First-principles data

Within DFT (r2SCAN), Cd3MnMg4S4Te4 (Cm, monoclinic) is found to have a mean electron effective mass of 0.22 m_e.

Al2ZrO5 (Cmcm) was studied in DFT (r2SCAN), where its mean electron effective mass equals 1.45 m_e.

Within SCAN+rVV10, Sn4SeSTe2 (Pm) is found to have a mean electron effective mass of 0.24 m_e.

ordered K0.5Na0.5Ta0.5Nb0.5O3 (Pmmm, orthorhombic) was studied in rSCAN, where its mean electron effective mass equals 0.42 m_e.

ordered Al0.125In0.875Se (Cm, monoclinic) was studied in rev-vdW-DF2, where its mean electron effective mass equals 0.08 m_e.

Sn2Pb3S3Se2 (I4mm, tetragonal) was studied in r²SCAN+rVV10 (remark: doubtful: the gap is so narrow that the bands may be inverted), where its mean electron effective mass equals 0.29 m_e.

Within DFT (r2SCAN), ordered Ag2SiSe0.5S0.5Te2 (Cm, monoclinic) is found to have a mean electron effective mass of 0.15 m_e.

CdAt2 (R-3m, rhombohedral) was studied in DFT (LDA), where its mean electron effective mass equals 0.11 m_e.